{"compound": "SrAgTeF", "space_group": "P4/nmm, No. 129", "method": "G0W0 with spin-orbit coupling", "calculated band gap [eV]": 2.45}